## Mg$_{3}$O$_{16}$Te$_{2}$Zn$_{7}$ (C222$_{1}$, no. 20), Li-on-Zn substitution (Li$_{\mathrm{Zn}}$)
r2SCAN, against HSE06's band edges results
defect's acceptor level, above the valence-band top: 1.19 eV
defect's deepest level, from the nearer band edge: 1.19 eV

## CoSbSe (Pmn2$_{1}$, no. 31)
r2SCAN+rVV10 results
magnetic moment: 0.00 μB per atom

## AsCu$_{2}$LiS$_{4}$ (I$\bar{4}$, no. 82), (213) face
DFT-r2SCAN results
remark: may be polar
surface energy: 0.45 J/m²

## MgHf2N2Se2 (R-3m)
r2SCAN+rVV10 results
density: 8.34 g/cm³
energy above competing phases: 29 meV/atom
cohesive energy: 6.10 eV/atom

## LaAcN2 (Pna2_1, orthorhombic)
r2SCAN+rVV10 results
density: 7.07 g/cm³
energy above competing phases: 44 meV/atom
cohesive energy: 5.84 eV/atom

## CaSc8SiS10 (P1), interstitial He
DFT-r2SCAN results
binding energy of one added He atom: -0.34 eV
volume that one added He atom takes up: 3.8 Å³
change of the cell's net moment with one He atom added: 0.00 μB

## Al$_{8}$LiO$_{18}$RbV$_{2}$ (P$\bar{3}$m1, no. 164)
DFT-HSE06 results
calculated band gap: 4.66 eV

## Sr4AcAsSe4 (I4/mmm), neutral Se vacancy, Se-rich
r2SCAN+rVV10 results
formation energy: 5.05 eV